First-principles data

Calculations on (N, H) co-doped anatase TiO2 (1 N_O + 1 H_i in 8 f.u.) (configuration: lowest energy found, stress: zero, space group: Cm, axes: ideal anatase with a ≤ b) with PBEsol on r2SCAN+rVV10 geometries (remark: not checked against measurements) yield an avg. N Born effective charge (BEC, aa component) of -1.30 e, a site-averaged b-axis Born effective charge of nitrogen of -4.81 e, a site-averaged BEC of N along c of -2.64 e, an avg. H Born effective charge (BEC, aa component) of 0.53 e, a site-averaged b-axis Born effective charge of hydrogen of 0.25 e and a site-averaged BEC of H along c of 0.37 e.